Calculated properties

CaW2O6 in C2/m, No. 12 was studied in r2SCAN+U, where its valence-band hole effective mass at an angle of 41° to c equals 2.9 m_e, its hole effective mass along b equals 6.0 m_e and its hole effective mass at 41° from the a* axis equals 14 m_e. Within r2SCAN+rVV10, InPS4 in P-1, No. 2 is found to have a hole effective mass at 23° from [1−11] of 1.2 m_e, a hole effective mass at 15° from [111] of 2.1 m_e and a hole effective mass at 11° from [10−1] of 4.8 m_e. Within r2SCAN, KScSiS4 in P2_1, No. 4 is found to have a hole effective mass along b of 1.2 m_e, a hole effective mass at 9° from [10−1] of 2.5 m_e and a hole effective mass at 10° from [101] of 7.5 m_e. MgMn2(PO4)2F2 in P1 was studied in r2SCAN+U, where its hole effective mass at 24° from [111] equals 1.9 m_e, its hole effective mass at 6° from [1−11] equals 4.4 m_e and its mh* (16° from a) equals 14 m_e. AgAsSeO6 in P312, No. 149 was studied in r2SCAN, where its mh* (ab plane) equals 1.9 m_e and its m*h,∥c equals 1.1 m_e. α-boron in R-3m, No. 166 was studied in r2SCAN, where its mh* (ab plane) equals 0.20 m_e and its m*h,∥c equals 2.2 m_e. Measurements on B (β-rhombohedral, R-3m) find a hole mass of 1.8 m_e. Within r2SCAN+rVV10, Bi2OSe2 in Cmc2_1, No. 36 is found to have a m*h,∥c of 0.65 m_e, a hole effective mass along a of 0.65 m_e and a hole effective mass along b of 0.70 m_e. Within r2SCAN, AcPdTeO6 in P-31c, No. 163 is found to have a mh* (ab plane) of 18 m_e and a m*h,∥c of 9.1 m_e.